Simulation summary

| crystal | system | functional | remark | Gibbs energy of the reactant complex relative to the separated reactants (25 °C) [kJ/mol] | Gibbs energy of the product complex relative to the separated reactants (25 °C) [kJ/mol] |
|---|---|---|---|---|---|
| Ge-Ge bond oxidation by aqueous H2O2 in wet etching of germanium (modeled as a GeH2(GeH3)-GeH3 cluster) | [etchant] = 1 mol/L, no additional explicit waters, single-step oxidation | ωB97M-V/SMD//B3LYP-D4 | this method missed its lab check | 22.4 | -333.3 |